DFT (r2SCAN) run on Ni3Ti-type Pt3Ti, substitutional Ge on the Ti site (site 2 of 2), 1 in 12 finished: D(E) averaged from about 0.4 eV below to about 0.4 eV above EF = 0.489 states/eV per atom
MS0 run on tetragonal Nb5Se4 in I4/m, substitutional Pt on the Nb site (12-fold site), 20% Pt finished: D(E) averaged from about 0.4 eV below to about 0.4 eV above EF = 0.526 states/eV per atom
HSE12s run on hexagonal Ni3Sc3Mg2 in P6_3/mcm, substitutional Co on the Ni site, 1 in 12 finished: D(E) averaged from about 0.4 eV below to about 0.4 eV above EF = 0.621 states/eV per atom
hybrid DFT (HSE06) run on TaNbN in P-3m1 finished: D(E) averaged from about 0.4 eV below to about 0.4 eV above EF = 0.360 states/eV per atom
DFT-PBEsol run on hexagonal AgYMg in P-62m finished: D(E) averaged from about 0.4 eV below to about 0.4 eV above EF = 0.852 states/eV per atom
DFT (r2SCAN) run on triclinic Re2W2SSe7 in P1, neutral W on the Se site (site 3 of 7), 24-atom cell (remark: doubtful: the cells may differ in a second way, such as a distortion that only some of them made, so their differences needn't come from the stated change) finished: D(E) averaged from about 0.4 eV below to about 0.4 eV above EF = 0.370 states/eV per atom
DFT (r2SCAN) run on orthorhombic HgIn4Se3 in Pmn2_1 finished: D(E) averaged from about 0.4 eV below to about 0.4 eV above EF = 0.070 states/eV per atom
r2SCAN+rVV10+SOC run on rhombohedral HfSrP2 in R3m finished: D(E) averaged from about 0.4 eV below to about 0.4 eV above EF = 0.130 states/eV per atom
HISS run on trigonal Zr3Hf3C2N4 in P3m1, neutral Zr-site vacancy (site 3 of 3), 36-atom cell finished: D(E) averaged from about 0.4 eV below to about 0.4 eV above EF = 0.187 states/eV per atom
DFT (LDA) run on NbAu6Zn in P4/mmm finished: D(E) averaged from about 0.4 eV below to about 0.4 eV above EF = 0.834 states/eV per atom
r2SCAN+SOC run on Y5Ge3O in P63/mcm finished: D(E) averaged from about 0.4 eV below to about 0.4 eV above EF = 0.381 states/eV per atom
DFT-PBEsol run on orthorhombic AuPdLa2Mg4 in Amm2, substitutional Cu on the Au site, 1 in 4 finished: D(E) averaged from about 0.4 eV below to about 0.4 eV above EF = 0.615 states/eV per atom